DFT results

1. InGaZnO$_4$ in a low-density amorphous state at 5.24 g/cm³, Zn atom (neighbours O at 1.90, 1.95, 2.07 and 2.11 Å; H at 1.77 Å; nearest metal Ga at 2.91 Å; 1.77 Å from the defect) at interstitial H (charge 0; as H on metal; nearest metals Zn at 1.8 Å, In at 2.4 Å, Zn at 2.6 Å, In at 2.7 Å and Zn at 2.8 Å): r²SCAN (remark: a learned potential made the glass; the structure isn't a minimum in HSE06; this form is never the stable one in HSE06) net s spin on the atom (in its PAW sphere) -0.017 electrons, net p spin on the atom (in its PAW sphere) -0.004 electrons, net d spin on the atom (in its PAW sphere) 0.091 electrons